r2SCAN run on ordered Cs0.5Rb0.5BrF in Cmcm finished: arithmetic mean of the Voigt and Reuss shear moduli = 7.85 GPa, aggregate Young's modulus Y (VRH) = 20.93 GPa, mixing energy relative to RbBrF and CsBrF in the I4/mmm structure = 7.828 meV atom⁻¹, ν_VRH = 0.334, longitudinal wave velocity of the polycrystalline aggregate = 2.813 km/s, speed of sound (shear waves, polycrystal) = 1.405 km/s
rigid-ion Morse (force field) run on Ca2Zr3O8 in C2/m finished: arithmetic mean of the Voigt and Reuss shear moduli = 43.27 GPa, aggregate Young's modulus Y (VRH) = 115.5 GPa, ν_VRH = 0.334, longitudinal wave velocity of the polycrystalline aggregate = 6.433 km/s, speed of sound (shear waves, polycrystal) = 3.209 km/s, Debye temperature from elastic constants = 438.1 K
PET-MAD-S 1.6 (machine-learned potential) run on LaTiSb2 in P4/nmm finished: arithmetic mean of the Voigt and Reuss shear moduli = 32.35 GPa, aggregate Young's modulus Y (VRH) = 83.49 GPa, single-crystal elastic constant C11 = 97.66 GPa, single-crystal elastic constant C12 = 53.87 GPa, single-crystal elastic constant C13 = 46.32 GPa, single-crystal elastic constant C33 = 108.5 GPa
vdW-DF-C09 run on SbH4I in P4/nmm finished: arithmetic mean of the Voigt and Reuss shear moduli = 9.79 GPa, aggregate Young's modulus Y (VRH) = 25.47 GPa, single-crystal elastic constant C11 = 37.44 GPa, single-crystal elastic constant C12 = 4.40 GPa, single-crystal elastic constant C13 = 20.21 GPa, single-crystal elastic constant C33 = 32.16 GPa